compound, space group, system, theory, remark, ²⁹Si A-tensor principal component of least magnitude [MHz], intermediate-magnitude principal value of the ²⁹Si hyperfine tensor [MHz], largest-magnitude principal value of the ²⁹Si hyperfine tensor [MHz]
3C-silicon carbide, -, "point defect C_i, 3C polytype, charge +1, spin 1/2, about D2 symmetry, nucleus: Si with 4 C at 1.88 to 1.90 Å, 3.49 Å from the atom with the most spin, mean of 4 alike", DFT-HSE06, the isotropic part lacks core polarization, -1.76, -1.86, -2.87
silicon (Si), -, "V_Si-Al_Si associate, charge -1, spin 1, about D3d symmetry, nucleus: Si with 4 Si at 2.35 to 2.36 Å, 3.96 Å from the atom with the most spin, mean of 12 alike", DFT-HSE06, the ground state is unsure; the isotropic part lacks core polarization, -2.82, -2.88, -7.19
α-quartz silica, P3_221, "point defect Nb_Si, charge 0, spin 1/2, about C2 symmetry, nucleus: Si with 4 O at 1.60 to 1.62 Å, 3.22 Å from the atom with the most spin, mean of 2 alike", DFT-HSE06, the isotropic part lacks core polarization, -14.7, -14.8, -18.2
β-silicon nitride, P6_3/m, "V_N-Mg_Si associate, charge -2, spin 1/2, on the N site with 3 Si at a mean 1.73 Å, about Cs symmetry, nucleus: Si with 3 N at 1.77 to 1.78 Å, 2.95 Å from the atom with the most spin", DFT-HSE06, the isotropic part lacks core polarization, -675, -682, -779
sinoite (disilicon dinitride oxide), -, "point defect Cu_Si, charge 0, spin 3/2, about C1 symmetry, nucleus: Si with 1 O at 1.61 Å and 3 N at 1.70 to 1.75 Å, 3.11 Å from the atom with the most spin", DFT-HSE06, the isotropic part lacks core polarization, 9.32, 10.2, 10.7
zinc-blende SiGe, -, "point defect Si_i, an ordered alloy, charge +1, spin 1/2, about C1 symmetry, nucleus: Si with 4 Si at 2.34 to 2.41 Å and 1 Ge at 2.74 Å, part of the defect, 2.41 Å from the atom with the most spin", DFT-HSE06, this charge is never the stable one; sensitive to the k-mesh; the isotropic part lacks core polarization, 3.26, 6.32, 10.1